Formula, Symmetry, Method, B quadrupolar coupling constant C_Q (absolute value) [MHz], Position of the highest-frequency peak in the boron NQR spectrum [MHz]
Ni₂IrB, "Cmcm, orthorhombic", DFT-r2SCAN, 0.517, 0.277